Computed values

Compound & Case & Method & Remark & Result \\
\hline
rhombohedral GeTe & platinum interstitial & DD-RSH-CAM & - & minimum Pt–Ge interatomic distance in charge state 0 2.43 Å \\
amorphous In-Ga-Zn oxide (In:Ga:Zn = 2:1:2) & O atom (bonded to 1 In, 1 Ga and 1 Zn; 3.13 Å from the defect) at an O vacancy (charge 0; the missing O was bonded to 1 In, 1 Ga and 2 Zn; nearest metals Zn at 1.6 Å, Ga at 1.8 Å, Zn at 1.8 Å, In at 2.9 Å and Zn at 3.4 Å) & DFT (r2SCAN) & not checked against measurements; a learned potential made the glass; with the core hole its sign may differ & initial-state contribution to the O 1s binding energy shift from the average over O atoms in the defect-free film -0.16 eV; initial-state O 1s core-level shift (CLS) from the same atom's binding energy in the pristine structure -0.07 eV \\
bare monoclinic HfO2(001) & etch step *HfCl + HCl(g) → *HfCl-Cl + H (on 1 O) (HCl splitting its H-Cl bond; once the site has reacted with 1 HCl), 1.06 nm² cell & r²SCAN+rVV10 & the surface is metastable, as it has a lower form & new Hf–Cl bond length in the product 2.54 Å \\
amorphous InGaZnO4 & metal atom (of those within 4 Å) whose 1s level changes most at interstitial H (charge +1) & DFT (r2SCAN) & such values missed their lab check; a learned potential made the glass; some sites aren't minima in HSE06; some sites include a lasting rearrangement of the glass & average magnitude of C_Q(⁶⁷Zn) over 25 such Zn sites 23.1 MHz; unsigned ⁶⁷Zn QCC (C_Q), min. over 25 Zn sites 8.6 MHz; unsigned ⁶⁷Zn QCC (C_Q), max. over 25 Zn sites 43.0 MHz; variability (1 SD) in the magnitude of the ⁶⁷Zn QCC (C_Q) across 25 Zn-occupied sites 8.1 MHz; size of the quadrupole coupling C_Q of ⁶⁷Zn (mean over the 16 sites where it's bonded to 4 O) 26.2 MHz; size of the quadrupole coupling C_Q of ⁶⁷Zn (mean over the 8 sites where it's bonded to 5 O) 15.6 MHz \\